According to DFT (r2SCAN), Ag1 K1 N2 O6 [C2/c] has a calculated lowest direct bandgap of 2.60 eV.